1. Sn7Si5 [Cm]: r²SCAN E_f 0.1 eV atom⁻¹